DFT results

r²SCAN run on Ag2CO3 (silver carbonate) (P2_1/m), (001) slab, thickness t = 14.8 Å finished: ionization potential (IP) = 6.48 eV
GGA-PBEsol run on 6H-silicon carbide (P6_3mc), Al_Si center (site 3 of 3), substituted fraction x = 1/24 finished: cell parameter a = 3.084 Å, c-axis lattice parameter = 15.18 Å, avg. dopant–NN distance (4 neighbors) = 1.978 Å, relative change in volume per atom = 0.663 %
GGA-PBEsol run on Nb2O5 (Pmmn), (010) surface, 19.3 Å film finished: ionization potential (IP) = 5.82 eV [lab value: Nb2O5 (phase not stated): ionisation energy 7.79 eV]
PBE0@PBE run on α-potassium bifluoride(100), thickness t = 8.4 Å finished: electron affinity χ = 0.72 eV
PBE+D3(BJ) run on ordered Zr0.5Ti0.5Se2 (P2/m), two-dimensional crystal, layer count 1 finished: enthalpy of formation = -1.09 eV/atom
GGA-PBE run on ScSb3SeTe5, two-dimensional crystal (remark: doubtful) finished: ionization potential (IP) = 4.77 eV
GGA-PBEsol run on FeNiB2(010) (P2_1/m), thickness t = 4.5 Å (remark: doubtful) finished: DOS within ~0.2 eV of EF = 0.662 states/eV per atom
GGA-PBE run on TiO2 (P3221) finished: highest Γ-point phonon frequency of the simulation cell = 952.8 cm-1